PW91 predicts that CuSi2Zr [No. 129] (biaxial ε∥ = -1%, (001) plane) has a density of states within about 0.2 eV of the Fermi energy of 0.375 states/eV per atom.